Computed values

WTe2 [R3m], +1.5% biaxial strain in the (0001) plane / r²SCAN+rVV10 / strain energy per atom 5.460 meV/atom / average in-plane stress (σxx + σyy)/2 (tensile > 0) 2.231 GPa
wurtzite AlP, biaxially strained by -0.8% in the (0001) plane / DFT (r2SCAN) / strain energy per atom 1.686 meV/atom / average in-plane stress (σxx + σyy)/2 (tensile > 0) -1.693 GPa
ordered Ga0.75Al0.25P0.5Sb0.5 [P3m1, #156], uniaxial strain ∥ [11-20]: -1% / hybrid DFT (HSE06) / strain energy per atom 0.800 meV/atom / uniaxial normal stress (compression negative) -1.067 GPa
MgCd3SeTe3 [P3m1], -0.75% uniaxial strain along [11-20] / rMS-RPBEl / strain energy per atom 0.241 meV/atom / uniaxial normal stress (compression negative) -0.262 GPa
Al1 Mg1 Ni2 [P4/mmm, #123], uniaxial strain ∥ [110]: +0.75% / MACE-MPA-0 (machine-learned potential) / strain energy per atom 0.297 meV/atom / uniaxial normal stress (compression negative) 0.978 GPa
rock-salt PbSe [Fm-3m, #225], +1.8% shear deformation between [001] and [110] / DFT (LDA) / strain energy per atom 0.562 meV/atom / shear stress τ 0.370 GPa
ordered InTe0.5S0.5 [Pmn21, #31], uniaxial strain ∥ [001]: +2% / DFT (PBEsol) (remark: doubtful: it relaxed to a cell whose proportions differ from the given one's by over 8%) / strain energy per atom 2.480 meV/atom / uniaxial normal stress (compression negative) 1.436 GPa
C1 Si2 Sn1 [Fmm2, #42], biaxially strained by -3% in the (010) plane / DFT (r2SCAN) / strain energy per atom 24.71 meV/atom / average in-plane stress (σxx + σyy)/2 (tensile > 0) -7.282 GPa
VPd7 [I4/mmm], +2% uniaxial strain along [110], other dimensions held / GFN1-xTB (tight binding) / strain energy per atom 3.830 meV/atom / uniaxial normal stress (compression negative) 3.659 GPa
F1 H4 K5 [R-3m, #166], +3.6% shear deformation between [0001] and [11-20] / r²SCAN+D3(BJ) / strain energy per atom 1.292 meV/atom / shear stress τ 0.546 GPa
Hf1 Pt1 Se6 Zr1 [P3m1, #156], biaxially strained by +0.5% in the (0001) plane / r²SCAN+rVV10 / strain energy per atom 0.582 meV/atom / average in-plane stress (σxx + σyy)/2 (tensile > 0) 0.773 GPa
ordered AlP0.75Sb0.25 [R3m, #160], uniaxial strain ∥ [0001]: -1.2% / PET-MAD-S 1.6 (machine-learned potential) / strain energy per atom 1.426 meV/atom / uniaxial normal stress (compression negative) -1.631 GPa